Computed values

[r2SCAN+SOC] TaPd2 in Immm, Pb substituting for Ta, 1 in 9: density of states within about 0.4 eV of the Fermi level = 0.555 states/eV per atom